Simulation summary

The reaction O-[C3H9Si]* + MoOF4 → O-MoOF3* + [C3H9Si]F at a full inhibitor layer of (dimethylamino)trimethylsilane (bound by SiMe3(NMe2) + H* → SiC3H9* + C2H7N; 2.8 per nm²), less one molecule per cell, on a-SiO₂ with an OH site density of 4.1 sites/nm² (1.45 nm² cell, gas at 10 Pa) was studied in transition-state theory on HSE06-D3(BJ)//r²SCAN+rVV10 (remark: not checked against measurements; one patch of a glass that a learned potential made; the slab has a lower form; with estimated vibrations), where its log10 of the net rate per site in s⁻¹, ignoring competing reactions (250 °C) equals -10.3, its log10 of the net rate per site in s⁻¹, ignoring competing reactions (400 °C) equals -8.0 and its log10 of the net rate per site in s⁻¹, ignoring competing reactions (550 °C) equals -6.5.
Within r2SCAN, an ordered alloy with B substituting for 1 of 8 Si atoms in Si [Fd3̄m] (neutral Si7B cell of symmetry P-43m, in tension along [111], other stresses relaxed) (remark: not checked against measurements; earlier instabilities weren't tested) is found to have an ideal tensile strength (first peak of the true stress) of 23.4 GPa, an engineering tensile strain at the peak stress of 18.8 % and a change in the ideal tensile strength from the pure host's of 9.5 %.
Within DD-PBE0 on HSE06 geometries, interstitial F in InGaZnO4 [P2/m] (Ga and Zn ordered in rows, charge 0, spin 1/2, about Cs symmetry, nucleus: Zn with 4 O at 1.96 to 1.99 Å, 3.53 Å from the atom with the most spin, mean of 2 alike) (remark: the isotropic part lacks core polarization) is found to have an isotropic ⁶⁷Zn hyperfine coupling a of -8.22 MHz and an axial ⁶⁷Zn hyperfine coupling b (A∥ = a + 2b) of 0.83 MHz.
Within ωB97M-V//ωB97X-D3(BJ), the gas-phase DEA reaction ReOF₄ + e⁻ → ReOF₃⁻ + F (remark: not checked against measurements) is found to have a thermochemical threshold energy at 0 K of 1.60 eV.